Relaxed structures from a DFT study of a Si vacancy near the interface of HfSiO4 on Si(001)

They can include metastable forms and reference structures, such as a clean host or a free molecule. Learned potentials proposed many of the starting structures, and made any amorphous part.

A periodic cell (H4Hf19O88Si122, charge -2), relaxed in r2SCAN:
233
Lattice="10.8885 0 0 0 10.8885 0 -1.2979 0.0441 32.6726" pbc="T T T"
O 1.169 3.927 0.103
O 3.55 6.803 0.086
O 9.223 1.413 0.164
Si 0.219 5.219 0.489
Si 4.788 5.764 0.458
Si 5.59 10.232 0.471
Si 10.33 0.33 0.712
Si 8.082 2.485 0.656
Si 2.514 7.919 0.745
Si 7.394 8.636 0.669
Si 2.241 2.875 0.796
Si 6.448 1.231 1.794
Si 9.289 4.17 1.773
Si 6.406 6.86 1.838
Si 3.811 4.144 1.941
Si 3.804 9.519 1.887
Si 9.159 9.561 1.918
Si 1.001 1.398 2.091
Si 1.068 6.726 2.091
Si 7.845 5.474 3.139
Si 5.155 2.675 3.194
Si 7.818 0.015 3.32
Si 10.532 2.828 3.345
Si 5.079 8.139 3.332
Si 10.52 8.163 3.271
Si 2.428 10.87 3.28
Si 2.466 5.423 3.426
Si 3.768 1.375 4.627
Si 6.519 4.073 4.559
Si 9.151 6.806 4.618
Si 1.04 9.511 4.631
Si 9.172 1.408 4.67
Si 1.04 4.092 4.733
Si 6.462 9.524 4.673
Si 3.777 6.816 4.76
Si 5.104 0.016 6.022
Si 10.569 0.014 5.99
Si 2.401 2.699 6.039
Si 7.82 2.755 6.031
Si 5.169 5.411 6.014
Si 10.533 5.476 6.021
Si 7.825 8.157 6.026
Si 2.375 8.181 6.062
Si 1.032 1.348 7.406
Si 6.448 1.388 7.396
Si 3.769 4.076 7.381
Si 9.197 4.101 7.402
Si 0.998 6.821 7.404
Si 6.495 6.784 7.413
Si 9.208 9.53 7.365
Si 3.745 9.554 7.411
Si 7.845 0.018 8.715
Si 2.381 5.439 8.729
Si -0.328 2.73 8.762
Si 5.086 2.731 8.79
Si 7.851 5.438 8.799
Si -0.35 8.169 8.776
Si 5.117 8.168 8.751
Si 2.385 10.895 8.798
Si 9.178 1.37 10.114
Si 1.045 4.09 10.137
Si 3.731 6.804 10.097
Si 1.009 9.526 10.143
Si 6.507 9.54 10.095
Si 3.718 1.387 10.184
Si 6.481 4.063 10.153
Si 9.217 6.787 10.175
Si -0.359 0.016 11.481
Si 5.169 0.035 11.461
Si 7.837 2.704 11.53
Si -0.329 5.388 11.544
Si 5.095 5.457 11.46
Si 2.381 8.153 11.487
Si 7.862 8.197 11.494
Si 2.324 2.731 11.584
Si 6.431 6.859 12.799
Si 3.787 9.562 12.762
Si 6.534 1.288 12.934
Si 0.848 1.401 12.944
Si 9.252 3.959 12.93
Si 3.787 4.097 12.878
Si 1.034 6.795 12.887
Si 9.161 9.605 12.889
Si 7.826 5.436 14.022
Si 2.403 0.039 14.054
Si 5.174 2.726 14.242
Si -0.319 8.238 14.197
Si 5.135 8.268 14.185
Si 2.43 5.443 14.253
Si 8.02 0.14 14.406
Si 10.293 2.342 14.739
Si 9.091 6.857 15.403
Si 3.677 1.389 15.516
Si 1.025 4.003 15.461
Si 6.682 4.023 15.539
Si 1.155 9.591 15.507
Si 3.881 6.819 15.568
Si 6.561 9.533 15.649
Si 0.027 0.579 16.385
Si 8.675 3.05 16.558
Si -0.449 5.396 16.569
Si 5.691 5.82 16.71
Si 7.321 7.563 16.846
Si 2.787 8.496 16.831
Si 4.931 10.791 16.804
Si 2.134 2.568 16.928
H 9.778 0.031 17.158
O 9.356 4.385 17.296
O 1.017 1.412 17.542
O 0.362 6.322 17.638
O 3.887 9.639 17.561
O 8.539 2.02 17.818
O 5.387 0.848 18.088
H 5.311 5.525 18.116
O 2.196 8.154 18.336
O 2.576 3.067 18.418
O 7.614 7.561 18.483
Hf 0.62 7.192 19.317
O 3.174 0.633 19.608
Si 4.797 1.011 19.572
O 9.925 8.565 19.732
O -0.307 0.436 19.759
Hf 8.879 1.731 19.754
Hf 1.537 2.077 19.84
Hf 3.23 9.399 19.816
O 9.827 5.892 19.959
O -0.096 3.257 20.057
O 7.546 0.41 20.187
O 5.104 2.443 20.234
O 4.175 7.737 20.214
O 8.34 3.616 20.311
O 4.324 5.048 20.273
Hf 8.26 7.296 20.299
O 1.289 9.233 20.299
O 1.939 6.253 20.382
O 5.233 10.539 20.425
Si -0.216 9.851 20.45
Si 9.723 4.375 20.627
Si 3.508 6.356 20.79
Si 4.213 3.6 20.986
O 2.687 3.129 21.071
O 7.622 9.005 21.217
Si 6.665 10.388 21.346
O 7.049 6.231 21.625
O 1.38 0.941 21.831
O 9.362 1.669 22.017
O 3.185 9.768 22.03
O -0.624 9.903 22.015
O 9.929 4.71 22.217
O 9.303 7.357 22.315
O 3.62 6.522 22.381
O 4.885 3.871 22.489
O 6.936 0.597 22.558
O 5.764 9.254 22.571
Si 2.657 0.298 22.663
O 3.819 1.355 22.919
Si 8.044 1.701 23.017
Hf 7.354 8.021 23.142
Hf -0.188 0.42 23.226
Si 9.657 6.01 23.158
O 7.361 3.14 23.281
Hf 6.549 5.059 23.269
Hf 4.138 8.214 23.269
O 5.761 6.986 23.871
O 8.261 5.874 24.015
O 2.063 8.004 23.977
O 0.059 6.143 24.111
O 1.838 10.906 24.054
Hf 4.549 2.695 24.17
O 8.896 1.022 24.28
O 7.852 9.147 24.63
Si 1.327 6.824 24.828
O -0.246 10.051 24.909
O 5.692 1.338 24.983
O 3.953 9.194 25.141
O 5.626 4.388 25.156
O 2.427 5.687 25.22
O 2.995 3.134 25.322
Hf 1.709 9.447 25.655
Hf 8.855 10.359 25.737
O 0.915 7.695 26.134
Si 2.515 4.406 26.203
Si 5.899 1.11 26.545
Si 4.502 9.268 26.669
O 7.435 0.699 26.897
O -1.059 1.196 26.939
O 1.061 4.284 26.942
O 5.044 10.738 27.031
O 5.632 8.167 27.052
Hf 5.698 4.422 27.18
O 1.204 10.645 27.169
O 5.594 2.494 27.293
O 3.58 4.62 27.443
O 8.979 9.215 27.372
O 3.151 9.102 27.525
O 7.616 4.698 27.735
Si 0.207 0.773 27.797
O 1.125 2.009 28.396
O 5.189 6.14 28.646
Si 5.795 7.651 28.605
Hf 8.403 1.091 28.655
Hf 0.592 4.091 28.786
O 9.561 3.196 28.89
Si 8.478 8.897 28.866
Si 8.632 4.585 28.988
O 7.387 7.683 28.954
O 3.521 0.831 29.078
O -0.939 5.599 29.069
O -0.589 0.283 29.161
O 7.838 10.263 29.451
Si 2.294 1.689 29.587
O 5.232 3.795 29.569
O 4.913 8.564 29.586
Hf 3.679 5.041 29.709
O 1.603 5.713 29.653
Hf 3.343 9.761 29.672
O 7.166 2.065 29.767
O -1.092 8.498 29.799
O 2.398 3.304 29.895
O 1.604 8.778 29.937
O 7.71 4.537 30.332
Si 6.539 3.38 30.436
Hf 0.155 7.005 30.421
O 1.547 0.681 30.625
Hf 0.175 10.101 30.746
O 3.945 5.388 31.604
O 3.823 10.236 31.581
O -0.966 6.083 31.743
O 6.11 3.164 31.97
H 6.517 8.268 31.972
O 0.378 8.42 32.065
O -1.063 10.786 32.057
H 1.645 2.214 32.374

A periodic cell (H4Hf19O88Si122, charge +2), relaxed in r2SCAN:
233
Lattice="10.8885 0 0 0 10.8885 0 -1.2979 0.0441 32.6726" pbc="T T T"
O 1.184 3.873 0.102
O 3.592 6.776 0.103
O 9.249 1.388 0.169
Si 0.26 5.185 0.469
Si 4.828 5.736 0.46
Si 5.634 10.208 0.488
Si 8.106 2.465 0.642
Si 7.426 8.594 0.645
Si 10.353 0.308 0.718
Si 2.553 7.892 0.749
Si 2.266 2.825 0.778
Si 6.486 1.199 1.783
Si 9.324 4.143 1.752
Si 6.446 6.825 1.831
Si 3.843 4.095 1.911
Si 3.847 9.483 1.889
Si 9.19 9.514 1.889
Si 1.036 1.363 2.103
Si 1.106 6.681 2.077
Si 7.875 5.43 3.117
Si 5.184 2.628 3.164
Si 10.548 8.112 3.232
Si 10.555 2.803 3.323
Si 5.114 8.095 3.314
Si 2.46 10.813 3.271
Si 7.852 10.856 3.284
Si 2.502 5.371 3.391
Si 6.549 4.017 4.524
Si 3.806 1.329 4.599
Si 9.208 1.355 4.619
Si 9.186 6.761 4.584
Si 1.071 9.435 4.598
Si 6.5 9.479 4.634
Si 1.081 4.053 4.702
Si 3.813 6.756 4.719
Si 10.606 10.848 5.919
Si 2.433 2.649 5.995
Si 7.855 2.687 5.978
Si 5.193 5.349 5.964
Si 10.561 5.429 5.981
Si 2.398 8.088 6.024
Si 7.849 8.105 5.976
Si 5.138 10.84 5.977
Si 1.057 1.286 7.33
Si 6.487 1.329 7.344
Si 3.796 4.021 7.335
Si 9.239 4.03 7.331
Si 6.518 6.724 7.343
Si 3.766 9.48 7.333
Si 9.252 9.485 7.285
Si 1.049 6.713 7.398
Si 7.877 10.814 8.643
Si -0.286 2.661 8.693
Si 5.125 2.679 8.716
Si 7.879 5.361 8.694
Si -0.337 8.114 8.689
Si 5.114 8.085 8.663
Si 2.418 10.844 8.692
Si 2.399 5.292 8.753
Si 9.193 1.359 10.046
Si 3.742 6.732 10.034
Si 9.253 6.7 10.042
Si 6.531 9.439 9.977
Si 1.08 9.47 10.047
Si 3.77 1.302 10.069
Si 6.513 4.021 10.064
Si 1.081 3.858 10.2
Si 10.386 10.671 11.248
Si 7.814 8.025 11.33
Si 5.196 10.831 11.304
Si -0.264 5.357 11.42
Si 5.112 5.38 11.365
Si 2.41 8.109 11.415
Si 7.827 2.654 11.473
Si 2.416 2.402 11.67
Si 3.758 9.609 12.649
Si 6.367 6.821 12.735
Si 9.111 9.399 12.719
Si 6.414 1.291 12.803
Si 3.818 4.001 12.751
Si 9.14 4.132 12.753
Si 1.039 6.759 12.784
Si 2.363 0.399 13.556
Si 2.56 5.479 14.052
Si 7.747 5.484 14.066
Si -0.348 8.168 14.085
Si 5.07 8.274 14.106
Si 7.68 10.674 14.083
Si 5.136 2.728 14.215
Si 10.211 3.084 14.559
Si 1.14 9.772 14.984
Si 9.096 1.14 15.239
Si 1.275 4.101 15.35
Si 3.585 1.379 15.366
Si 9.061 6.875 15.441
Si 3.8 6.89 15.484
Si 6.504 4.111 15.559
Si 6.398 9.449 15.7
O 9.536 3.799 16.17
Si -0.433 5.269 16.369
Si -0.136 0.118 16.463
Si 2.523 8.585 16.541
Si 8.192 2.782 16.616
Si 5.543 5.907 16.727
Si 1.997 2.412 16.836
Si 4.69 10.751 16.762
Si 7.287 7.549 16.944
O 0.77 1.338 17.103
O 3.542 9.674 17.311
H -0.693 10.156 17.541
O 1.423 8.013 17.574
O -0.05 5.636 17.867
O 5.149 0.789 18.061
O 8.405 2.357 18.134
H 5.143 5.476 18.083
O 2.346 2.828 18.357
O 7.654 7.583 18.539
Hf 0.528 7.084 19.07
O 4.036 7.797 19.277
Si 4.717 1.065 19.602
O 10.042 8.591 19.743
O -0.17 0.517 19.819
O 3.138 0.628 19.812
Hf 8.952 1.803 19.99
O 2.004 6.242 19.996
Hf 1.56 2.163 20.103
O 9.801 5.944 20.136
O 1.48 9.257 20.098
O 5.064 2.541 20.169
O 7.595 0.472 20.264
O -0.088 3.33 20.253
O 4.437 5.222 20.306
Si 3.565 6.585 20.262
Hf 8.328 7.386 20.41
Hf 3.43 9.405 20.357
Si -0.017 9.864 20.412
O 5.279 10.637 20.49
O 8.353 3.662 20.575
Si 9.727 4.45 20.841
Si 4.3 3.753 21.012
O 2.751 3.348 21.085
O 7.678 9.099 21.32
Si 6.718 10.479 21.431
O 3.619 7.527 21.617
O 7.124 6.309 21.668
O 1.414 1.135 22.026
O -0.338 9.911 21.994
O 9.394 1.658 22.122
O 3.189 9.976 22.312
O 9.948 4.813 22.413
O 9.325 7.479 22.419
O 4.977 3.992 22.5
O 6.953 0.679 22.637
O 5.767 9.343 22.609
Si 2.683 0.532 22.895
O 3.873 1.561 22.965
Si 8.089 1.719 23.15
Hf 7.352 8.07 23.207
Hf -0.145 0.385 23.337
Hf 6.648 5.075 23.328
Si 9.682 6.155 23.3
O 7.426 3.168 23.419
Hf 4.18 8.325 23.408
O 5.649 6.979 23.783
O 2.186 7.97 24.049
O 8.25 6.048 24.116
O 1.853 0.201 24.258
Hf 4.682 2.797 24.279
O 0.065 6.282 24.257
O 8.949 1.001 24.364
O 7.813 9.192 24.69
Si 1.403 6.847 24.94
O 5.726 1.331 25.019
O -0.206 9.983 24.952
O 5.707 4.491 25.176
O 2.471 5.656 25.221
O 4.007 9.346 25.212
O 3.097 3.142 25.389
Hf 1.789 9.486 25.792
Hf 8.904 10.33 25.829
Si 2.565 4.406 26.253
O 1.06 7.713 26.257
Si 5.96 1.146 26.589
Si 4.571 9.349 26.744
O 7.49 0.714 26.926
O -1.019 1.175 26.971
O 1.104 4.288 26.963
O 5.677 8.216 27.088
O 5.109 10.802 27.137
O 5.668 2.564 27.271
Hf 5.758 4.494 27.253
O 1.195 10.6 27.296
O 9.012 9.176 27.425
O 3.622 4.656 27.483
O 3.196 9.159 27.556
O 7.665 4.755 27.777
Si 0.227 0.789 27.87
O 1.172 2.022 28.416
Si 5.824 7.691 28.649
Hf 8.428 1.113 28.703
O 5.212 6.184 28.67
Hf 0.63 4.101 28.811
O 9.597 3.216 28.912
Si 8.502 8.901 28.928
Si 8.681 4.612 29.029
O 7.409 7.695 29.018
O 3.59 0.865 29.101
O -0.889 5.621 29.091
O -0.575 0.336 29.236
O 7.865 10.278 29.48
Si 2.35 1.705 29.602
O 5.29 3.841 29.551
O 4.934 8.61 29.613
Hf 3.705 5.063 29.723
O 1.65 5.724 29.666
Hf 3.362 9.802 29.713
O 7.181 2.084 29.792
O -1.06 8.517 29.847
O 2.436 3.318 29.923
O 1.638 8.768 29.962
O 7.757 4.55 30.371
Hf 0.204 7.015 30.424
Si 6.57 3.408 30.451
O 1.618 0.651 30.61
Hf 0.218 10.095 30.765
O 4.003 5.372 31.62
O 3.85 10.247 31.616
O -0.909 6.065 31.747
H 6.537 8.222 31.948
O 6.125 3.17 31.98
O 0.416 8.412 32.091
O -1.001 10.784 32.092
H 1.65 2.14 32.362

A periodic cell (H4Hf19O88Si122, charge +1, net moment 1 μB), relaxed in r2SCAN:
233
Lattice="10.8885 0 0 0 10.8885 0 -1.2979 0.0441 32.6726" pbc="T T T"
O 9.217 1.46 0.146
O 1.171 3.976 0.075
O 3.563 6.844 0.073
Si 4.795 5.801 0.445
Si 0.216 5.263 0.459
Si 5.598 10.275 0.452
Si 8.073 2.53 0.632
Si 7.402 8.682 0.637
Si 10.325 0.38 0.69
Si 2.523 7.957 0.727
Si 2.239 2.922 0.764
Si 9.289 4.22 1.733
Si 6.444 1.275 1.768
Si 6.413 6.91 1.809
Si 3.808 4.188 1.917
Si 3.808 9.566 1.858
Si 9.157 9.609 1.892
Si 0.995 1.456 2.064
Si 1.069 6.767 2.063
Si 7.854 5.524 3.097
Si 2.434 0.041 3.233
Si 5.157 2.722 3.16
Si 10.526 8.213 3.229
Si 7.814 0.065 3.288
Si 10.525 2.89 3.309
Si 5.085 8.192 3.296
Si 2.466 5.473 3.394
Si 6.526 4.125 4.51
Si 3.773 1.423 4.59
Si 9.157 1.473 4.626
Si 9.158 6.855 4.572
Si 1.039 9.579 4.57
Si 6.458 9.578 4.639
Si 1.042 4.146 4.696
Si 3.776 6.876 4.715
Si 10.569 0.087 5.917
Si 5.178 5.466 5.946
Si 5.104 0.069 5.992
Si 2.406 2.749 5.991
Si 7.801 2.805 6.001
Si 10.539 5.533 5.977
Si 7.831 8.21 5.968
Si 2.379 8.267 5.996
Si 1.03 1.4 7.347
Si 3.791 4.127 7.307
Si 9.206 4.141 7.345
Si 6.494 6.839 7.342
Si 1.01 6.911 7.323
Si 9.209 9.612 7.278
Si 6.427 1.439 7.387
Si 3.734 9.623 7.38
Si 2.43 5.539 8.596
Si 7.857 0.06 8.667
Si -0.309 2.78 8.709
Si 7.847 5.484 8.706
Si 5.12 8.225 8.683
Si -0.334 8.285 8.675
Si 2.36 0.081 8.77
Si 5.033 2.777 8.784
Si 1.077 4.234 9.967
Si 3.765 6.842 10.028
Si 9.18 6.929 9.998
Si 6.474 9.611 10.035
Si 9.21 1.391 10.071
Si 6.488 4.113 10.074
Si 1.019 9.58 10.115
Si 3.596 1.483 10.222
Si -0.295 5.594 11.278
Si 5.113 0.096 11.394
Si 7.84 2.725 11.426
Si 5.146 5.498 11.401
Si 2.418 8.189 11.4
Si 7.787 8.184 11.395
Si -0.431 10.848 11.48
Si 2.254 3.02 11.593
Si 9.375 4.082 12.57
Si 3.864 9.514 12.698
Si 6.482 1.364 12.847
Si 3.861 4.208 12.849
Si 1.082 6.819 12.768
Si 6.525 6.785 12.769
Si 9.123 9.463 12.797
Si 0.469 3.025 13.3
Si 0.38 0.769 13.518
Si 7.996 5.366 13.999
Si -0.304 8.136 14.127
Si 5.237 8.238 14.136
Si 2.468 10.744 14.074
Si 5.102 2.698 14.23
Si 2.558 5.616 14.193
Si 7.772 10.8 14.176
Si 1.157 4.135 15.261
Si 6.628 4.065 15.448
Si 9.119 6.833 15.433
Si 3.62 1.311 15.5
Si 1.232 9.338 15.49
Si 3.959 6.889 15.562
Si 6.517 9.498 15.712
Si -0.192 0.227 15.786
H 9.386 10.813 16.415
Si -0.409 5.335 16.515
O 0.454 1.476 16.638
Si 1.833 2.398 16.669
Si 5.71 5.842 16.702
Si 7.358 7.55 16.893
Si 2.825 8.427 16.922
Si 4.883 10.785 16.852
Si 8.223 3.219 17.002
O 9.452 4.214 17.225
O 3.858 9.632 17.592
O 0.436 6.115 17.655
O 8.322 1.952 17.915
O 5.359 0.835 18.117
H 5.335 5.415 18.074
O 2.051 2.672 18.245
O 2.217 8.061 18.385
O 7.651 7.516 18.503
Hf 0.635 7.091 19.331
Si 4.796 0.986 19.623
O -0.265 0.392 19.738
O 3.173 0.629 19.671
O 9.963 8.508 19.725
Hf 8.899 1.644 19.908
Hf 3.246 9.386 19.939
O 9.832 5.836 19.973
Hf 1.524 2.055 20.062
O 7.548 0.348 20.245
O 5.132 2.434 20.233
O -0.104 3.214 20.181
O 4.2 7.712 20.219
O 8.335 3.577 20.275
O 4.385 5.038 20.269
O 1.309 9.179 20.333
O 1.973 6.199 20.395
Hf 8.268 7.261 20.373
Si -0.194 9.794 20.461
O 5.236 10.513 20.459
Si 9.696 4.341 20.683
Si 3.546 6.331 20.811
Si 4.296 3.607 21.022
O 2.746 3.18 21.051
O 7.637 8.97 21.258
Si 6.649 10.332 21.426
O 7.075 6.19 21.646
O 1.392 0.913 21.901
O 9.336 1.625 22.019
O -0.62 9.89 22.01
O 3.197 9.751 22.076
O 9.868 4.679 22.265
O 9.327 7.334 22.321
O 3.646 6.49 22.394
O 4.932 3.853 22.518
O 6.928 0.578 22.6
O 5.77 9.225 22.592
Si 2.681 0.276 22.742
O 3.822 1.362 22.924
Si 8.045 1.666 23.069
Si 9.668 6.001 23.198
Hf 7.379 7.993 23.201
Hf -0.177 0.34 23.308
O 7.408 3.125 23.318
Hf 4.159 8.168 23.332
Hf 6.574 5.022 23.354
O 5.775 6.962 23.909
O 2.098 7.98 24.005
O 8.272 5.914 24.06
O 0.091 6.123 24.107
O 1.851 10.879 24.116
Hf 4.544 2.688 24.23
O 8.933 0.993 24.297
O 7.845 9.166 24.639
Si 1.355 6.794 24.846
O -0.246 9.988 24.933
O 5.679 1.311 24.999
O 5.629 4.365 25.164
O 2.456 5.652 25.206
O 3.991 9.19 25.151
O 2.983 3.1 25.356
Hf 1.748 9.4 25.735
Hf 8.864 10.333 25.799
Si 2.511 4.391 26.222
O 0.94 7.647 26.16
Si 5.904 1.097 26.567
Si 4.531 9.259 26.685
O 7.444 0.694 26.901
O -1.058 1.178 26.93
O 1.049 4.299 26.938
O 5.654 8.158 27.065
O 5.055 10.727 27.064
Hf 5.696 4.419 27.235
O 1.181 10.616 27.2
O 5.6 2.489 27.292
O 8.966 9.169 27.389
O 3.576 4.616 27.453
O 3.148 9.094 27.499
O 7.612 4.715 27.743
Si 0.205 0.78 27.807
O 1.13 2.02 28.378
Si 5.794 7.655 28.628
Hf 8.4 1.114 28.671
O 5.175 6.151 28.657
Hf 0.588 4.104 28.786
O 9.558 3.21 28.885
Si 8.465 8.899 28.897
Si 8.637 4.604 28.994
O 7.378 7.685 29.002
O 3.522 0.846 29.053
O -0.934 5.615 29.066
O -0.598 0.314 29.172
O 7.832 10.28 29.446
O 5.242 3.817 29.533
Si 2.3 1.704 29.571
O 1.608 5.728 29.646
O 4.898 8.583 29.58
Hf 3.664 5.056 29.714
Hf 3.338 9.788 29.676
O 7.159 2.081 29.777
O -1.093 8.525 29.813
O 2.398 3.316 29.889
O 1.602 8.795 29.926
O 7.713 4.554 30.335
Si 6.534 3.405 30.427
Hf 0.164 7.034 30.404
O 1.559 0.693 30.61
Hf 0.177 10.125 30.746
O 3.954 5.403 31.602
O 3.827 10.276 31.569
O -0.978 6.133 31.725
H 6.53 8.318 31.942
O 6.084 3.203 31.957
O -1.061 10.826 32.05
O 0.381 8.453 32.059
H 1.643 2.248 32.352

A periodic cell (H4Hf19O88Si122, charge -4), relaxed in r2SCAN:
233
Lattice="10.8885 0 0 0 10.8885 0 -1.2979 0.0441 32.6726" pbc="T T T"
O 3.522 6.814 0.015
O 9.225 1.447 0.15
O 1.182 3.95 0.096
Si 0.23 5.233 0.524
Si 4.77 5.797 0.483
Si 5.616 10.256 0.513
Si 10.327 0.373 0.734
Si 8.087 2.509 0.684
Si 7.406 8.658 0.692
Si 2.251 2.901 0.809
Si 2.533 7.925 0.786
Si 6.463 1.25 1.814
Si 9.305 4.194 1.781
Si 6.405 6.876 1.837
Si 3.831 9.526 1.897
Si 9.173 9.592 1.927
Si 3.818 4.173 1.952
Si 1.013 1.426 2.099
Si 1.087 6.733 2.119
Si 7.87 5.507 3.117
Si 5.166 2.696 3.178
Si 2.453 0.009 3.252
Si 7.841 0.044 3.321
Si 10.551 2.861 3.332
Si 5.097 8.149 3.324
Si 10.529 8.188 3.251
Si 2.495 5.444 3.432
Si 6.544 4.1 4.529
Si 3.789 1.394 4.611
Si 9.17 6.833 4.606
Si 1.057 9.542 4.6
Si 9.201 1.444 4.655
Si 1.059 4.117 4.728
Si 6.478 9.543 4.659
Si 3.801 6.839 4.758
Si 10.59 0.052 5.936
Si 5.12 0.046 5.98
Si 2.431 2.709 5.998
Si 7.857 2.787 5.982
Si 5.197 5.441 5.966
Si 10.547 5.515 5.981
Si 2.4 8.215 6.008
Si 7.853 8.177 5.989
Si 6.497 1.407 7.326
Si 3.799 4.101 7.317
Si 1.03 6.854 7.344
Si 9.232 9.568 7.305
Si 1.059 1.367 7.359
Si 9.224 4.132 7.358
Si 6.515 6.812 7.37
Si 3.768 9.577 7.366
Si 2.429 5.484 8.643
Si 2.409 0.027 8.732
Si 7.865 0.034 8.657
Si -0.295 2.758 8.696
Si 5.143 2.753 8.677
Si 7.884 5.478 8.732
Si -0.315 8.219 8.681
Si 5.132 8.19 8.699
Si 3.795 1.412 10.049
Si 9.22 1.375 10.039
Si 1.087 4.149 10.046
Si 6.493 4.102 10.065
Si 3.752 6.83 10.057
Si 9.238 6.871 10.07
Si 1.045 9.53 10.086
Si 6.513 9.565 10.058
Si 5.133 0.044 11.409
Si 7.84 2.711 11.398
Si 2.465 2.795 11.394
Si -0.26 5.536 11.412
Si 5.134 5.49 11.408
Si 7.89 8.227 11.439
Si -0.328 10.895 11.411
Si 2.396 8.158 11.459
Si 1.085 1.401 12.66
Si 9.224 4.132 12.651
Si 6.502 1.348 12.823
Si 3.82 4.139 12.822
Si 6.488 6.864 12.766
Si 3.744 9.584 12.768
Si 1.025 6.877 12.921
Si 9.241 9.55 12.865
Si -0.352 2.7 13.932
Si 7.87 5.444 14.039
Si 2.334 0.034 14.102
Si 5.144 8.272 14.135
Si 7.878 0.031 14.232
Si 5.214 2.777 14.188
Si 2.435 5.45 14.217
Si -0.227 8.36 14.355
Si 9.517 1.211 15.405
Si 3.79 1.365 15.412
Si 1.044 3.898 15.376
Si 9.168 6.826 15.43
Si 6.671 4.057 15.549
Si 3.828 6.899 15.531
Si 6.55 9.49 15.679
Si 0.948 10.061 15.965
Si -0.462 5.209 16.552
Si 1.975 2.11 16.697
Si 8.452 2.845 16.719
Si 5.635 5.87 16.67
Si 2.7 8.626 16.784
Si 4.942 10.794 16.836
O 1.272 0.626 16.883
Si 7.358 7.516 16.858
H 0.013 9.518 17.062
O 9.404 4.115 17.242
O 3.905 9.653 17.621
O 0.339 6.074 17.702
O 5.342 0.862 18.137
O 8.146 2.067 18.12
H 5.268 5.537 18.074
O 1.999 2.659 18.25
O 2.203 8.115 18.308
O 7.622 7.527 18.513
Hf 0.605 7.185 19.224
Si 4.774 1.019 19.628
O 3.152 0.661 19.711
O -0.317 0.49 19.792
O 9.925 8.565 19.763
Hf 3.216 9.412 19.765
Hf 8.817 1.768 19.919
Hf 1.453 2.059 20.021
O 9.791 5.897 20.033
O -0.164 3.261 20.202
O 7.533 0.4 20.326
O 5.082 2.47 20.262
O 4.295 5.08 20.301
Hf 8.255 7.309 20.339
O 4.134 7.763 20.28
O 1.297 9.304 20.264
O 1.891 6.282 20.368
Si -0.216 9.871 20.445
O 8.284 3.658 20.5
O 5.218 10.55 20.481
Si 9.681 4.409 20.747
Si 3.448 6.379 20.815
Si 4.216 3.635 21.025
O 2.678 3.188 21.059
O 7.596 8.996 21.281
Si 6.627 10.375 21.438
O 7.053 6.231 21.682
O 1.357 0.954 21.947
O -0.61 9.917 22.017
O 9.333 1.661 22.144
O 3.155 9.773 22.099
O 9.933 4.748 22.326
O 3.53 6.515 22.41
O 9.28 7.386 22.402
O 4.878 3.888 22.524
O 5.733 9.251 22.618
Si 2.649 0.294 22.75
O 6.901 0.571 22.668
O 3.799 1.377 22.966
Si 8.008 1.669 23.137
Hf 7.32 8.012 23.192
Hf -0.21 0.374 23.309
Hf 6.539 5.062 23.324
Si 9.637 6.049 23.253
Hf 4.084 8.21 23.283
O 7.304 3.101 23.399
O 5.713 6.96 23.882
O 2.043 8.001 24.049
O 8.232 5.887 24.092
O 1.834 10.902 24.145
Hf 4.586 2.692 24.223
O 0.021 6.173 24.223
O 8.875 0.98 24.379
O 7.819 9.121 24.696
Si 1.319 6.82 24.911
O 5.676 1.296 25.038
O -0.261 9.996 24.96
O 5.619 4.39 25.208
O 2.42 5.67 25.249
O 3.975 9.183 25.16
O 3.014 3.125 25.351
Hf 1.739 9.428 25.745
Hf 8.85 10.307 25.814
Si 2.523 4.392 26.238
O 0.939 7.678 26.231
Si 5.901 1.083 26.601
Si 4.513 9.246 26.695
O 7.434 0.668 26.954
O -1.067 1.172 26.982
O 1.067 4.267 26.971
O 5.642 8.148 27.08
O 5.049 10.71 27.086
Hf 5.7 4.411 27.249
O 1.19 10.638 27.222
O 5.601 2.478 27.324
O 8.986 9.167 27.436
O 3.586 4.615 27.47
O 3.139 9.092 27.516
O 7.625 4.696 27.768
Si 0.198 0.771 27.852
O 1.123 2.01 28.429
Si 5.798 7.649 28.643
Hf 8.405 1.083 28.713
O 5.188 6.142 28.68
Hf 0.595 4.097 28.824
O 9.563 3.186 28.922
Si 8.489 8.877 28.939
Si 8.645 4.582 29.023
O 7.386 7.672 29.009
O 3.532 0.847 29.083
O -0.926 5.589 29.094
O -0.592 0.287 29.213
O 7.841 10.249 29.495
Si 2.303 1.691 29.612
O 5.247 3.804 29.568
O 4.908 8.579 29.594
O 1.618 5.709 29.671
Hf 3.352 9.791 29.743
O 7.157 2.067 29.796
Hf 3.675 5.046 29.757
O 2.406 3.304 29.921
O -1.078 8.495 29.861
O 1.633 8.781 29.983
O 7.715 4.536 30.358
Si 6.537 3.387 30.468
Hf 0.201 7.02 30.504
O 1.576 0.663 30.637
Hf 0.179 10.098 30.809
O 3.952 5.394 31.626
O 3.859 10.269 31.603
O -0.963 6.101 31.768
O 6.094 3.182 31.99
H 6.52 8.312 31.983
O 0.364 8.454 32.117
O -1.068 10.836 32.063
H 1.654 2.252 32.377
